Simulation summary

molybdenite (MoS2) [P63/mmc], substitutional indium impurity at the molybdenum site (In_Mo) by r2SCAN+rVV10 → distance from the In atom to its nearest neighbour, S (charge 0) 2.56 Å, displacement of the In atom from the lattice site (charge 0) 0.05 Å, distance from the In atom to its nearest neighbour, S (charge -2) 2.54 Å, displacement of the In atom from the lattice site (charge -2) 0.05 Å